Simulation summary

* Zr2Mn2Sn [Cmmm]: r2SCAN log-log slope of magnetic moment versus volume 0.98, inverse volume compressibility 90.1 GPa
* Ta-Fe compound Ta3Fe [No. 123]: r2SCAN log-log slope of magnetic moment versus volume 2.56, inverse volume compressibility 200 GPa
* magnesium cobalt rhodium boride (Mg2CoRh5B2) [No. 127]: r2SCAN log-log slope of magnetic moment versus volume 0.31, inverse volume compressibility 197 GPa
* Ni-Sn compound Ni5Sn [No. 65]: r2SCAN log-log slope of magnetic moment versus volume 2.11, inverse volume compressibility 189 GPa
* Eu5Nb4O15 [P-3m1]: r2SCAN log-log slope of magnetic moment versus volume 0.05, inverse volume compressibility 136 GPa
* Hf2WMn3 [R-3m]: r2SCAN log-log slope of magnetic moment versus volume 2.14, inverse volume compressibility 169 GPa
* dysprosium iron carbide (Dy2Fe17C3) [No. 166]: r2SCAN (remark: 4f moments left out) log-log slope of magnetic moment versus volume 0.70, inverse volume compressibility 154 GPa
* Hf-Mn-Ru compound Hf3Mn2Ru [No. 65]: r2SCAN log-log slope of magnetic moment versus volume 1.93, inverse volume compressibility 146 GPa
* Mn-Ni compound MnNi2 [No. 141]: r2SCAN log-log slope of magnetic moment versus volume 0.44, inverse volume compressibility 175 GPa
* Y-Sc-Mg compound YScMg6 [No. 123]: r2SCAN log-log slope of magnetic moment versus volume 0.89, inverse volume compressibility 43.2 GPa
* Nb-Fe-Ru compound Nb6FeRu [No. 139]: r2SCAN log-log slope of magnetic moment versus volume 2.34, inverse volume compressibility 192 GPa
* Ti-Mo-Pd compound Ti6MoPd [No. 139]: r2SCAN log-log slope of magnetic moment versus volume 1.68, inverse volume compressibility 131 GPa
* CFe2Ho2Si2 [No. 12]: r2SCAN (remark: 4f moments left out) log-log slope of magnetic moment versus volume 4.21, inverse volume compressibility 109 GPa
* La-Co compound La3Co [No. 62]: r2SCAN log-log slope of magnetic moment versus volume 5.78, inverse volume compressibility 30.5 GPa
* Fe-Ni-Ga compound Fe5Ni6Ga [No. 71]: r2SCAN log-log slope of magnetic moment versus volume 0.60, inverse volume compressibility 185 GPa
* BaRhAsF [P4/nmm]: r2SCAN log-log slope of magnetic moment versus volume 1.94, inverse volume compressibility 72.3 GPa
* Fe-Pd compound FePd2 [No. 164]: r2SCAN log-log slope of magnetic moment versus volume 0.31, inverse volume compressibility 174 GPa
* CoMn2Se4 [C2/m]: r2SCAN log-log slope of magnetic moment versus volume 0.49, inverse volume compressibility 72.9 GPa
* niobium vanadium oxide (NbVO4) [No. 20]: r2SCAN+U log-log slope of magnetic moment versus volume 0.21, inverse volume compressibility 162 GPa
* Mn-Fe-Co compound MnFe6Co2 [No. 12]: r2SCAN log-log slope of magnetic moment versus volume 0.61, inverse volume compressibility 161 GPa
* V-Mo compound V6Mo [No. 12]: r2SCAN log-log slope of magnetic moment versus volume 22.9, inverse volume compressibility 150 GPa
* Sc-Nb-Co-Ru compound ScNbCoRu [No. 99]: r2SCAN log-log slope of magnetic moment versus volume 1.40, inverse volume compressibility 156 GPa
* Cr-Rh compound Cr3Rh5 [No. 65]: r2SCAN log-log slope of magnetic moment versus volume 1.31, inverse volume compressibility 206 GPa
* Fe2PSiY [No. 107]: r2SCAN log-log slope of magnetic moment versus volume 2.36, inverse volume compressibility 117 GPa